First-principles data

Within r2SCAN+rVV10 + transition-state theory with a kT/h prefactor, a-HfO2/a-InGaZn4O7 interface with a nearby oxygen vacancy (6.6 Å into the amorphous InGaZn4O7 from interface 2, total charge 0, reaction: the O vacancy + H2 → 2 H on its cations) (remark: one path at one site in one model; not checked against measurements) is found to have a base-10 logarithm of the zero-point-corrected forward rate in s⁻¹ at 125 °C of 4.3, a base-10 logarithm of the zero-point-corrected forward rate in s⁻¹ at 400 °C of 8.1, a log10 of the ZPE-corrected reverse rate constant in s⁻¹ at 125 °C of -1.9 and a log10 of the ZPE-corrected reverse rate constant in s⁻¹ at 400 °C of 4.4.
Within binary-encounter-Bethe (BEB) theory on Hartree-Fock orbitals with an ωB97M-V threshold, gaseous SnH2(OMe) (name: dihydrido(methoxo)tin) (remark: not checked against measurements) is found to have a k_iz (Maxwellian, T_e = 2 eV) of 3.6e-16 m³/s, a k_iz (Maxwellian, T_e = 3 eV) of 2.4e-15 m³/s, a k_iz (Maxwellian, T_e = 5 eV) of 1.4e-14 m³/s and a k_iz (Maxwellian, T_e = 10 eV) of 6.6e-14 m³/s.
Within harmonic transition-state theory on RPBE//rev-vdW-DF2, the conversion of adsorbed CH2C(O)CCO and adsorbed oxygen into adsorbed CHC(O)CCO and adsorbed OH on Ir(211) is found to have a base-10 logarithm of the per-site forward rate constant in s⁻¹ at 200 °C and unit coverages of -8.1, a base-10 logarithm of the per-site forward rate constant in s⁻¹ at 300 °C and unit coverages of -4.5, a base-10 logarithm of the per-site forward rate constant in s⁻¹ at 400 °C and unit coverages of -2.0 and a log10 of the reverse rate constant in s⁻¹ at 300 °C, per site at unit coverages of -5.0.
Within PBE0-D3(BJ)//ωB97X-D3(BJ), I atom loss from gaseous HfOI to form HfO (remark: not checked against measurements) is found to have a dissociation energy at 0 K of 2.99 eV.
Within r2SCAN + one-dimensional multiphonon theory with HSE06 coupling, a nitrogen vacancy in wurtzite gallium mononitride (net spin 0 μB at charge +1 and 1 μB at charge 0) (remark: one charge would lose its carrier to a band; other routes probably dominate; such values missed their lab check badly, and real capture can be far faster) is found to have a direct multiphonon-emission cross section for conduction-band electron capture at 300 K, q = +1 of 7.8e-19 cm².
Within r²SCAN, a cadmium-for-hafnium substitution in monoclinic hafnium(IV) oxide (space group P21/c) (net spin 0 μB at charge 0 and 1 μB at charge -1) (remark: one charge is never the lowest (negative U); this method missed its lab check) is found to have an E(1-/0) - E_VBM of 0.42 eV and an E_CBM - E(1-/0) of 4.17 eV.
Mn on Si's site in 4H-SiC (space group P63mc) (on the 2a site with 4 C neighbours at a mean 1.88 Å) was studied in r²SCAN, where its nearest-neighbour Mn–C distance, charge state -2 equals 2.05 Å and its off-center displacement of Mn (charge state -2) equals 0.03 Å.
MoO surface species on an MoSi2(112) slab (tetragonal, Si-terminated) was studied in r2SCAN+rVV10//rev-vdW-DF2 (remark: the same calculation in rev-vdW-DF2 missed its lab check), where its ΔE_f (vs. Mo(s), H2O(g), H2(g)) equals -0.74 eV.